Simulation summary

At the optB88-vdW//rev-vdW-DF2 level, an adlayer of atomic O on Al/Cu-terminated η2-CuAl(001) (axes b < c < a) (1.23 nm² cell) (remark: not checked against measurements; the surface itself rearranges; at best metastable in rev-vdW-DF2; lies above a mixture of thinner and denser layers in rev-vdW-DF2) shows an integral formation energy per adsorbate at 6.5 nm⁻², referred to gaseous O2 of -4.13 eV.
At the r2SCAN+rVV10//rev-vdW-DF2 level, O adatom overlayer on Al/Ru-terminated RuAl(110) (1.01 nm² cell) (remark: not checked against measurements; the surface itself rearranges; at best metastable in rev-vdW-DF2; may be far too high, as forms that rebuild the surface were set aside; the slab's lower magnetic state isn't used) shows an integral formation energy per adsorbate at 15.8 nm⁻², referred to gaseous O2 of -3.05 eV.